Q: What does OFR2 give for CaTl2I4 [C2/m] (at 3 GPa)?
A: The theoretical Eg^dir is 2.812 eV.

Q: What does MACE-MPA-0+D3(BJ) (machine-learned potential) give for Ag2InScO4 [P-3m1] (remark: without LO-TO splitting)?
A: The highest phonon wavenumber at q = 0 (without LO–TO splitting) is 610 cm-1.

Task: estimate the optB88-vdW result for V8Ir [I4/mmm].
Answer: average DOS within approximately ±0.2 eV of the Fermi level 1.135 states/eV per atom

Task: estimate the PET-OMAD-S (machine-learned potential) result for Ca2MgBiAs [Cmc2_1].
Answer: atomic volume 27.1 Å³/atom

Task: estimate the GGA-PBEsol result for Zn3Ag5Al4 [Cm].
Answer: average DOS within approximately ±0.4 eV of the Fermi level 0.193 states/eV per atom, G_VRH 50.88 GPa, E_Hill 131.5 GPa, highest Gamma-point phonon wavenumber of the calculated cell 269.2 cm-1, Poisson's ratio (Hill) 0.292 and aggregate compressional wave velocity VP 4.806 km/s

Task: estimate the r2SCAN+rVV10 result for ZrSn2Se4Te2 [P3m1] (+1.5% biaxial strain in the (0001) plane, other dimensions held).
Answer: average DOS within approximately ±0.2 eV of the Fermi level 0.107 states/eV per atom

Task: estimate the GGA-PBEsol result for CeSn3O8 [Pm-3m] (remark: doubtful: the cell and its end members may not have kept one structure).
Answer: excess enthalpy over a mechanical mixture of Fm-3m CeO2 and Fm-3m SnO2 97.47 meV atom⁻¹

Task: estimate the GGA-PBEsol result for Ta2Fe2Ir3Rh [Fmmm].
Answer: theoretical VBM–CBM gap 0.00 eV

Task: estimate the HISS result for Be4Zn2S3Se3 [P3m1].
Answer: theoretical VBM–CBM gap 3.58 eV

Q: What does LDA give for AuAgAl2 [P4/mmm] (remark: doubtful)?
A: The average Fermi velocity is 9.520 10⁵ m/s.

Q: What does GGA-PBEsol give for RbTcF6 [Fm-3m] (+3% biaxial strain in the (110) plane)?
A: The total energy per atom referenced to zero strain is 2.253 meV atom⁻¹ and the mean biaxial stress (tension positive) is 0.421 GPa.

Q: What does LDA give for Sr2Zn [I4/mmm] (remark: doubtful)?
A: The average DOS within approximately ±0.2 eV of the Fermi level is 0.786 states/eV per atom and the average Fermi velocity is 4.361 10⁵ m/s.